Computed values

* α-cristobalite SiO2(101) with 2.4 OSiMe3 and 2.4 OH per nm², surface Si atom (bonded to O and 2 C, and to O of the adsorbate; 1.4 Å below the adsorbate-free surface's top heavy atom) beside reacted HCHO (turned into C2H5O (with CH3 from the slab, on Si)), coverage 0.61 per nm²: r2SCAN+rVV10 (remark: one of several forms of this termination; other products may be lower) d(Si–O) 1.63 Å, shortest Si–C bond length 1.85 Å, d$_{max}$(Si–C) 1.86 Å, bond length between surface Si and adsorbate O 1.66 Å